First-principles data

Calculations on O impurity on an interstitial site at the 35.4° Σ27 (1 4̄ 1)/(1̄1 4̄ 5) asymmetric boundary in bcc Mo (87 sites prescreened with a machine-learned potential, this one at rank 8 from the most stable, 0.79 solute atoms per square nanometre) with PBEsol (remark: not checked against measurements) yield a binding energy relative to the solute's most stable bulk Mo site, negative when bound of -2.46 eV.